Simulation summary

Formula  Space group  Case  Theory  Result
anti-rutile Ti₂N  -  W_Ti center, 1 in 16  rev-vdW-DF2  mean density of states in a window of roughly ±0.4 eV centred on EF 0.513 states/eV per atom
Fe₁₂CoNi₃  No. 221  -  DFT (LDA)  mean density of states in a window of roughly ±0.4 eV centred on EF 1.225 states/eV per atom; spin polarization near the Fermi level -30.28 %; Hill-averaged shear modulus GH 86.63 GPa; VRH-averaged elastic modulus E 229.2 GPa; frequency of the highest optical mode at Γ in the computed cell 324.6 cm^-1; largest local magnetic moment (spin contribution) 2.476 μ_B